DFT results

formula	space group	case	functional	remark	result
4H-CSi	P63mc	Si interstitial, 4H polytype, charge 0, Cs symmetry, atom: the defect's Si, with 3 C and 5 Si as neighbours	r²SCAN	further local modes may be missing	Einstein frequency along the stiffest axis (all other atoms fixed) 601 cm⁻¹; Einstein wavenumber along the intermediate principal axis (all other atoms fixed) 446 cm⁻¹; Einstein wavenumber along the softest principal axis (all other atoms fixed) 385 cm⁻¹
diamond cubic Si	Fd-3m	Sn on Si's site next to interstitial F, charge -1, C3v symmetry, atom: the defect's F, with 1 Si as neighbours	r²SCAN	-	Einstein frequency along the stiffest axis (all other atoms fixed) 333 cm⁻¹; Einstein wavenumber along the intermediate principal axis (all other atoms fixed) 249 cm⁻¹; Einstein wavenumber along the softest principal axis (all other atoms fixed) 247 cm⁻¹; Einstein frequency along the stiffest axis (all other atoms fixed, 64-site supercell, single k-point) 345 cm⁻¹
quartz (O2Si)	P3221	C interstitial, charge 0, C1 symmetry, atom: the defect's C, with 1 O and 2 Si as neighbours	r²SCAN	-	Einstein frequency along the stiffest axis (all other atoms fixed) 1264 cm⁻¹; Einstein wavenumber along the intermediate principal axis (all other atoms fixed) 934 cm⁻¹; Einstein wavenumber along the softest principal axis (all other atoms fixed) 512 cm⁻¹
monoclinic HfO2	P21/c	F-on-O substitution complexed with a Si-on-Hf substitution, charge +1, at a 3-fold site of O, C1 symmetry, atom: the defect's F, with 2 Hf, 1 O and 1 Si as neighbours	r²SCAN	-	Einstein frequency along the stiffest axis (all other atoms fixed) 380 cm⁻¹; Einstein wavenumber along the intermediate principal axis (all other atoms fixed) 352 cm⁻¹; Einstein wavenumber along the softest principal axis (all other atoms fixed) 217 cm⁻¹
β-N4Si3	-	Si-on-N antisite complexed with a N-site vacancy, charge +2, C1 symmetry, atom: the defect's Si, with 1 N and 3 Si as neighbours	RPBE at r2SCAN's lattice	-	Einstein frequency along the stiffest axis (all other atoms fixed) 538 cm⁻¹